{"compound": "GaInPSb", "space_group": "R3m", "method": "SevenNet-0 (machine-learned potential)", "remark": "without LO-TO splitting", "top zone-centre optical mode [cm-1]": 314}
{"compound": "PtPd2V", "space_group": "P4/mmm", "method": "SevenNet-l3i5 (machine-learned potential)", "remark": "without LO-TO splitting", "top zone-centre optical mode [cm-1]": 224}
{"compound": "Cd2Mg2Ca", "space_group": "I4/mmm", "system": "lattice parameters set to CaMg2Zn2 values", "method": "DFT-HSE06", "remark": "without LO-TO splitting", "top zone-centre optical mode [cm-1]": 284}
{"compound": "SnCaAg2Cl6", "space_group": "R3", "method": "DFT-r2SCAN", "remark": "without LO-TO splitting", "top zone-centre optical mode [cm-1]": 230}
{"compound": "A15 vanadium-gallium", "system": "-1.5% biaxial strain parallel to (001)", "method": "DFT-r2SCAN", "remark": "without LO-TO splitting", "top zone-centre optical mode [cm-1]": 270}
{"compound": "AuPd3Fe2", "space_group": "P4/mmm", "method": "EAM (force field)", "remark": "without LO-TO splitting", "top zone-centre optical mode [cm-1]": 237}
{"compound": "TaPt5", "space_group": "Cmmm", "method": "EAM (force field)", "remark": "without LO-TO splitting", "top zone-centre optical mode [cm-1]": 160}
{"compound": "Ga2Zn2Pt2Ag", "space_group": "R-3m", "method": "PET-MAD-S 1.6 (machine-learned potential)", "remark": "without LO-TO splitting", "top zone-centre optical mode [cm-1]": 208}
{"compound": "GaRh2Zn", "space_group": "Fm-3m", "method": "MACE-MPA-0 (machine-learned potential)", "remark": "without LO-TO splitting", "top zone-centre optical mode [cm-1]": 189}
{"compound": "Sn3GaAu4Mg4", "space_group": "P-43m", "method": "MACE-MPA-0 (machine-learned potential)", "remark": "without LO-TO splitting", "top zone-centre optical mode [cm-1]": 209}
{"compound": "Ba3PtAu2As3", "space_group": "R32", "method": "HSE03", "remark": "without LO-TO splitting", "top zone-centre optical mode [cm-1]": 201}
{"compound": "CrB-type ZrAl", "space_group": "Cmcm", "method": "PET-OMAD-S (machine-learned potential)", "remark": "without LO-TO splitting", "top zone-centre optical mode [cm-1]": 381}